gold silver germanide Au5Ag4Ge (space group #123), (110) face, t_film = 8.2 Å by r2SCAN+rVV10 (remark: doubtful: it includes the strain energy of another functional's geometry) → surface energy 1.3 J m⁻²
ordered Mg0.125Zn0.875O (space group #12) by r²SCAN → a-axis lattice constant 9.988 Å, b-axis lattice constant 3.014 Å, lattice constant c 10.43 Å
Cu2SiS3, (010)-oriented slab, ~11 Å thick, indexed on the ordered crystal's axes, outermost S replaced by Se by HSEsol → valence band maximum below the vacuum level 5.1 eV
Ca-Rh-Al compound CaRhAl5 (space group #123), zirconium dopant on a calcium site (Zr(Ca)), 1 in every 4 substituted by HSE → substitution energy -1.9 eV
Mg-Zn-In compound Mg6ZnIn2 (space group #189), neutral magnesium monovacancy (V(Mg)) (12-fold site), vs. pure elements, 27 atoms/cell by HSE (remark: doubtful: it includes the strain energy of another functional's geometry) → formation energy 0.9 eV
rutile VO2 by DFT-LDA → density of states within about 0.4 eV of the Fermi energy 0.655 states/eV per atom, spin polarization ratio near the Fermi energy 48.65 %, maximum spin magnetic moment on a single atom 0.923 Bohr magnetons
LaFI2 (space group #194), atomically thin sheet, 4-layer slab by HSE06+D3 → cleaving energy 0.1 J m⁻²
Y-Ga-Al compound Y8GaAl2 (space group #2), neutral interstitial gallium (Ga(i)), 33-atom host supercell by HSE → density of states within about 0.4 eV of the Fermi energy 0.706 states/eV per atom
V-Zn-Ga compound VZn2Ga (space group #123), neutral zinc antisite on the gallium site (Zn(Ga)), vs. pure elements, 32 atoms/cell by GGA-PBEsol → formation energy 0.2 eV
(11-20)-oriented La5As4Bi surface (space group #166), t_film = 8.7 Å by HSE → EA 3.2 eV
La-Co-Zn compound La6CoZn2 (space group #189), gallium dopant on a zinc site (Ga(Zn)), 1 in every 6 substituted by r2SCAN+SOC → density of states within about 0.4 eV of the Fermi energy 1.144 states/eV per atom
Sc8P3Te3S (space group R-3m) by r²SCAN → a-axis lattice constant 7.682 Å, lattice constant c 19.74 Å
lead cadmium tin telluride Pb3CdSn3Te7 (space group #1), neutral cadmium antisite on the tellurium site (Cd(Te)) (site 4 of 7), 28-atom host supercell by HSE → calculated HOMO-LUMO energy gap ΔEHL 0.000 eV
chromium silicide Cr3Si (space group #223), tantalum dopant on a chromium site (Ta(Cr)), 1 in every 24 substituted by r²SCAN → density of states within about 0.4 eV of the Fermi energy 0.636 states/eV per atom
ordered Na0.75Li0.25I (space group #65), neutral lithium monovacancy (V(Li)), vs. pure elements, 32 atoms/cell by r²SCAN → formation energy 3.8 eV
Pt-Pd-Ni compound PtPd3Ni4 (space group #139) by AM05 → net magnetization 0.5 μB/atom